hexagonal silicon pyrophosphate (P63/m, No. 176) (+2% (0001) biaxial strain, out-of-plane dimension fixed) was studied in HSE06@PBE, where its calculated band gap equals 7.87 eV.

Within PBE+D3(BJ), AuBiSe2 (P3m1) (remark: doubtful) is found to have a length of lattice vector a of 4.332 angstrom.

orthorhombic LaPb2TaO6 (Amm2, No. 38) was studied in SevenNet-l3i5 (machine-learned potential), where its formation energy equals -2.26 eV per atom.

orthorhombic BTO was studied in revPBE (remark: doubtful: it includes the strain energy of another functional's geometry), where its ΔE (vs. P4mm phase) equals -2.73 meV per atom.